DFT results

Compound; Space group; Case; Functional; Result
La2Ni2O5; C2/c; at 2 GPa; HSE06; maximum local spin moment 1.690 μB
cubic Sc₂GeTe₄; Fd3̄m; -; HSE06; "calculated min. direct gap 1.038 eV; hole effective mass (harmonic mean over directions) 0.307 m0"